Computed values

We ran r²SCAN+SOC on Si_Ga in In₂Ga₂AlSb₅ in I4̄m2 (1 out of 6) (remark: doubtful: it includes the strain energy of another functional's geometry) and found that its substitution energy is 1.6 eV. We ran HSE06 on the (11-20) surface of MnCo3 in P-6m2 (3.7 Å film) (remark: doubtful: it includes the strain energy of another functional's geometry) and found that its surface energy is 0.7 J/m². We ran r2SCAN on Zr_Ti (14-fold site) in Ti₂Sn in P6₃/mmc (1 out of 24) and found that its substitution energy is -0.2 eV. When the (100) surface of Cu2InAlTe4 in I-42m (12.2 Å film) is calculated with r2SCAN, the ionization potential is 4.7 eV. When a 2D sheet of Al₂Se₅ in C2/m (number of layers: 4) is calculated with r²SCAN+D3(BJ), the hole mass (harmonic mean over directions) is 0.660 m_e. When Ru₂CoAl₂ in I4/mmm is calculated with r2SCAN, the volume is 13 Å³ per atom. We ran r2SCAN on V_Mn⁰ (next to 2 Co, 1 Fe, 3 Mn and 6 Ni) in Mn₂Fe₃Co₂Ni₃ in Pm (30-site supercell, all Δμ = 0 relative to the elemental phases) (remark: doubtful: it includes the strain energy of another functional's geometry) and found that its formation energy is 0.5 eV. We ran HSE06 on Pt substituting for Pd (site 3 of 4) in TiPd9Al2 in P4/mmm (1 in 36) and found that its density of states within about 0.4 eV of the Fermi level is 0.449 states/eV per atom. When Mg₄La₂NiAu(0 1 0) in Amm2 (11.0 Å thick) is calculated with HSE06, the work function is 3.2 eV. We ran r²SCAN+D3(BJ) on P substituting for S (next to 2 Hf and 1 V) in Hf2ZrVS8 in P2/m (1 in 16) and found that its lattice constant a is 6.192 Å, its lattice constant b is 3.575 Å, its lattice constant c is 11.60 Å, its mean distance from the doped site to its 3 nearest neighbours is 2.505 Å and its change in volume per atom is 0.490 %. When a neutral Se-on-S antisite (site 1 of 3) in Pb4S3Se in P2/m (32-atom cell, from the pure elements) is calculated with r²SCAN+rVV10, the formation energy is 0.2 eV. When TaMo₃Se₇Cl in Amm2 (near configuration) is calculated with r²SCAN+D3(BJ), the shortest distance between the two Cl atoms is 3.106 Å. We ran PBEsol+D3 on V_Te⁰ (next to 3 Cd and 1 Zn) in Cd₂SnZn₂Te₅ in Cm (30-site supercell, all Δμ = 0 relative to the elemental phases) (remark: doubtful: it includes the strain energy of another functional's geometry) and found that its formation energy is 2.9 eV. We ran PBEsol on SrCrF₆(112̄0) in R3̄m (10.7 Å thick) (remark: doubtful: two programs disagree under PBEsol) and found that its net magnetic moment is 0.2 μB per atom. We ran r2SCAN on Cs₂NiCl₅(1 0 0) in I4mm (10.8 Å thick) and found that its largest spin moment on one atom is 0.871 μB. We ran PBEsol on a neutral Al vacancy (site 5 of 5) in Ga2Al5P4As3 in P1 (28-atom cell) (remark: doubtful: the moment doesn't fit the electron count, so bands are partly filled on this k-mesh) and found that its calculated widest gap near the Fermi level is 1.149 eV and its calculated gap between filled and empty levels is 0.000 eV. We ran PBEsol on Hf_Nb in NbRhCuIn in F4̄3m (1 out of 8) and found that its substitution energy is -0.8 eV. We ran PET-OMat-S (machine-learned potential) on Zr2AuAl2 in C2/m and found that its bulk modulus is 113 GPa. We ran PBEsol on a neutral Br-on-As antisite in Zn3AsBr2I in Pm (28-atom cell, from the pure elements) and found that its formation energy is 1.0 eV. When Sc₃RhPd₂Ga₃(101̄0) in P6̄2m (12.6 Å thick) is calculated with BEEF-vdW (remark: doubtful: it includes the strain energy of another functional's geometry), the surface energy is 1.5 J/m². We ran PBEsol on BaPt₂In in R3̄m and found that its formation energy is -0.6 eV per atom. When Hf₃Se₂ in I4/mmm is calculated with r²SCAN+D3(BJ), the formation energy is -1.1 eV per atom. We ran SevenNet-l3i5 (machine-learned potential) on Na2AgAsS4 in I-4 (remark: without LO-TO splitting) and found that its highest zone-center phonon frequency is 357 cm⁻¹. When PuOCl in P4/nmm is calculated with HISS, the largest spin moment on one atom is 4.369 μB.